First-principles data

With hybrid DFT (HSE06), we obtain for Ba4SnTe3S12 (Pm) (remark: doubtful: it includes the strain energy of another functional's geometry) a mixing energy relative to BaTeS₃ and BaSnS₃ in the Pnma structure of 42.81 meV/atom.